[ωB97M-V//ωB97X-D3(BJ)] the gas-phase dissociation MoO(OEt)⁻ → Mo(OEt)⁻ + O (remark: not checked against measurements): dissociation energy at 0 K = 6.91 eV
[ωB97M-V//ωB97X-D3(BJ)] gas-phase dissociation BCl3(NH3)⁻ (in loosely held pieces) → BCl2(NH3)⁻ (as loosely held pieces) + Cl (remark: not checked against measurements; the ion is at best metastable; a dipole-bound anion wouldn't show in this basis): dissociation energy at 0 K = 4.18 eV
[ωB97M-V//ωB97X-D3(BJ)] unimolecular decomposition GaOBr⁻ → Br + GaO⁻ in vacuum (remark: not checked against measurements): dissociation energy at 0 K = 2.36 eV
[ωB97M-V//ωB97X-D3(BJ)] gas-phase dissociation SnH2(iPr)⁻ → SnH(iPr)⁻ + H (remark: not checked against measurements): dissociation energy at 0 K = 2.80 eV